ScHf3Zr6 in C2/m; r2SCAN meta-GGA; density of states at the Fermi level: 0.91 per eV per atom
K3CeSn2Se6 in C2/m; r2SCAN+rVV10; average Bader charge of K: 0.79 e; average Bader charge of Ce: 1.83 e; average Bader charge of Sn: 1.07 e; average Bader charge of Se: -1.06 e
Na3In3GeO8 in R-3m; r2SCAN meta-GGA; magnitude of the In quadrupole coupling constant: 177 MHz; position of the highest-frequency peak in the indium NQR spectrum: 29.4 MHz; germanium electric field gradient (Vzz): 2.24 ×10²¹ V/m²; asymmetry parameter η of the Ge EFG tensor: 0.00; magnitude of the Ge quadrupole coupling constant: 10.6 MHz; position of the highest-frequency peak in the germanium NQR spectrum: 1.77 MHz
Sr2MnNpO6 in P21/c; r2SCAN+U; energy above the hull (EAH): 0.0 meV per atom; calculated density: 6.69 g/cc; spin-orbit-corrected formation energy per atom: -3.157 eV/atom
Ca3Mg3InGa2 in P-62m; r2SCAN meta-GGA; atomic volume: 25.2 Å³ per atom
BaZnPb in P63/mmc; r2SCAN meta-GGA; resistivity–mean free path product along the worst axis: 300 ×10⁻¹⁶ Ω m²
CrTi5N6 in C2/m; r2SCAN meta-GGA; bulk modulus B: 290 GPa
Sc2WB6 in P6/mmm; r2SCAN meta-GGA; resistivity–mean free path product along the worst axis: 26.2 ×10⁻¹⁶ Ω m²
NiUS3 in Pnma; HSE06 hybrid DFT; theoretical energy band gap: 1.16 eV
Li7N2H in R-3m; r2SCAN meta-GGA; r2SCAN band gap without spin-orbit coupling: 1.17 eV
Sc4Ir2Cu3 in P-3m1; r2SCAN meta-GGA; DOS at the Fermi level (SOC included): 0.51 per eV per atom; cohesive energy including spin-orbit coupling: 5.07 eV/atom
CsRb2LaF6 in C2/m; r2SCAN meta-GGA; conduction-band density-of-states effective mass: 0.56 m0; Nc at 300 K: 1.1e+19 cm^-3; energy distance from the lowest conduction band to the next: 1.07 eV; mh*: 6.4 m0; hole DOS mass mdh: 9.7 m0; effective density of states in the valence band at 300 K: 7.6e+20 cm^-3
MgZnTeSe in R3m; r2SCAN+rVV10; electron effective mass in the ab plane: 0.16 m0; conduction-band effective mass along c: 0.17 m0
SrCa2PdPt8 in R-3m; r2SCAN meta-GGA; bare plasma frequency ωpl: 3.41 eV; RMS Fermi velocity: 3.81 ×10⁵ m/s; interconnect figure of merit ρλ: 18.4 ×10⁻¹⁶ Ω m²; min. plasma freq.: 2.27 eV; Drude plasma energy (maximum over directions): 3.85 eV; ρλ product along the best axis: 14.9 ×10⁻¹⁶ Ω m²
CaAgMnCl6 in P-31c; r2SCAN+U; 4d-projected local density of states at the Fermi level per eV per silver atom: 0.39; 3d-projected local density of states at the Fermi level per eV per calcium atom: 0.015; 3d-projected local density of states at the Fermi level per eV per manganese atom: 0.38; 3p-projected local density of states at the Fermi level per eV per chlorine atom: 0.20
TiV3Sb2(PO4)6 in P1; r2SCAN+U; theoretical Eg^dir: 0.51 eV; theoretical electronic band gap Eg with SOC included: 0.48 eV
Hf6RuN in P-1; r2SCAN meta-GGA; resistivity–mean free path product along the worst axis: 34.8 ×10⁻¹⁶ Ω m²
ScPdZn in I4mm; r2SCAN meta-GGA; number of electrons in occupied 3d states per Sc atom: 2.0; occupied Sc 3d band center relative to the Fermi level: -2.13 eV; number of electrons in occupied 4d states per Pd atom: 9.4; occupied Pd 4d band center relative to the Fermi level: -3.42 eV; number of electrons in occupied 3d states per Zn atom: 9.9; occupied Zn 3d band center relative to the Fermi level: -7.48 eV
Zr2AgIn in I4/mmm; r2SCAN meta-GGA; real part of the dielectric function at 633 nm: 1.2; ε″(633 nm): 14
AgGa2AsSe2 in I-4m2; r2SCAN+rVV10 shifted to the HSE06 gap; theoretical E_onset − Eg: 0.03 eV; direct absorption onset at α = 10 μm⁻¹: 2.19 eV; direct absorption coefficient at 589 nm: 7.4 per μm; photovoltaic efficiency limit of a 0.5 μm film from direct optical transitions: 28.4 %
Rh2PdSi in P4/mmm; r2SCAN meta-GGA; density of states at the Fermi level: 0.72 per eV per atom
alpha-MgPd3 in I4/mmm; r2SCAN meta-GGA; bulk modulus B: 144 GPa
Cs4Ga2Se5 in P-1; r2SCAN+rVV10; average Bader charge of Cs: 0.79 e; average Bader charge of Ga: 1.05 e; average Bader charge of Se: -1.05 e
YSc5Ni4 in P4/mmm; r2SCAN meta-GGA; average Bader charge of Y: 0.02 e; average Bader charge of Sc: 1.31 e; average Bader charge of Ni: -1.64 e
Ba4BiSe2 in I41/amd; r2SCAN+rVV10; atomic volume: 41.7 Å³ per atom
LaTaNbRu2 in I-4m2; r2SCAN meta-GGA; mean atoms-in-molecules (AIM) basin volume for La: 22.2 Å^3; mean atoms-in-molecules (AIM) basin volume for Ta: 17.1 Å^3; mean atoms-in-molecules (AIM) basin volume for Nb: 16.1 Å^3; mean atoms-in-molecules (AIM) basin volume for Ru: 24.5 Å^3
Na6NiI8 in Fm-3m; r2SCAN+U+rVV10; magnitude of the Ni quadrupole coupling constant: 0.104 MHz; position of the highest-frequency peak in the nickel NQR spectrum: 0.052 MHz
AgGaS2 in Pmn21; r2SCAN meta-GGA; me*[100]: 0.11 m0; conduction-band effective mass along c: 0.18 m0; electron effective mass along the b axis: 0.20 m0
Ca6AlN5 in P63/mcm; r2SCAN meta-GGA; magnitude of the Al quadrupole coupling constant: 28.4 MHz; position of the highest-frequency peak in the aluminum NQR spectrum: 8.52 MHz
Li3Mg5SnAs3 in R3m; r2SCAN shifted to the HSE06 gap; refractive index for 589 nm light polarised normal to the c axis: 3.61; index of refraction for c-polarized light (589 nm): 3.44
Rb3RhO3 in Cmcm; r2SCAN meta-GGA; NN Rh–O separation: 1.84 Å; NN Rb–O separation: 2.80 Å
C11H18N2O2 in P-1; r2SCAN+rVV10; electron effective mass: 22.00 m0